{"compound": "CdI2-type PtSe2", "method": "PBE+D3(BJ)", "bulk modulus K [GPa]": 70}
{"compound": "wurtzite ZnTe", "space_group": "P6_3mc", "method": "PET-OMat-S (machine-learned potential)", "bulk modulus K [GPa]": 41, "experimental value": "ZnTe (cubic ZnS type, F-43m): bulk modulus = 51 GPa (mean cation polyhedral modulus, equals crystal's by symmetry)"}